At the GGA-PBEsol level, rhombohedral VMo₂CrO₆ [R3] (pressurized to 2 GPa) shows a V/N of 9.6 Å3/atom.
According to optPBE-vdW, MgZn2PBr3 [Pm] has a formation energy per atom of -1.04 eV per atom.
According to MN15-L, Ta3MoAu2 [Amm2] has a calculated energy gap of 0.00 eV.
At the LDA (VWN) level, SbGaO3 [Pcca] shows a harmonic mean of the directional hole effective masses of 1.005 m0.
According to evGW@r2SCAN, ScBr3 [R-3] has a calculated energy gap of 6.64 eV. Experimentally, it has an optical gap of 3.5 eV (p to d band edge, approximate, optical absorption).
According to HSE, MnCuGa [P63/mmc] has an average DOS within approximately ±0.2 eV of the Fermi level of 0.296 states/eV per atom, a spin polarization around the Fermi energy of -20.08 % and a largest atomic spin magnetic moment of 4.306 μB.
According to MACE-MPA-0 (machine-learned potential), rhombohedral Zn₂ScGa₃O₈ [R-3m] has a formation energy per atom of -2.19 eV per atom.
According to PET-OMat-S (machine-learned potential), rhombohedral AgGePSe [R3m] (remark: without LO-TO splitting) has a top zone-centre optical mode of 320 cm-1.